{"compound": "orthorhombic In4AlAs2Sb3", "space_group": "No. 44", "method": "PET-OMAD-S (machine-learned potential)", "remark": "without LO-TO splitting", "top optical phonon [cm⁻¹]": 313}
{"compound": "BaLaNO", "space_group": "R3m", "system": "+1.5% biaxial strain in the (10-10) plane, other dimensions held", "method": "MACE-MPA-0 (machine-learned potential)", "remark": "without LO-TO splitting", "top optical phonon [cm⁻¹]": 400}
{"compound": "Ti2PtNiAl2", "space_group": "P-6m2", "method": "SevenNet-l3i5 (machine-learned potential)", "remark": "without LO-TO splitting", "top optical phonon [cm⁻¹]": 299}
{"compound": "La2AuSi3", "space_group": "P-6m2", "method": "GGA-PBEsol", "remark": "without LO-TO splitting", "top optical phonon [cm⁻¹]": 334}
{"compound": "B4 magnesium selenide", "method": "r²SCAN", "remark": "without LO-TO splitting", "top optical phonon [cm⁻¹]": 296}
{"compound": "In4SeS3", "space_group": "Cm", "system": "+1% biaxial strain in the (100) plane", "method": "PET-OMAD-S+D3(BJ) (machine-learned potential)", "remark": "without LO-TO splitting", "top optical phonon [cm⁻¹]": 302}
{"compound": "Ti2SiSn", "space_group": "I-4m2", "system": "on the lattice of Ti2AlSn", "method": "PET-OMat-S (machine-learned potential)", "remark": "without LO-TO splitting", "top optical phonon [cm⁻¹]": 270}
{"compound": "monoclinic PdPtZn10", "space_group": "No. 12", "method": "PET-OMat-S (machine-learned potential)", "remark": "without LO-TO splitting", "top optical phonon [cm⁻¹]": 202}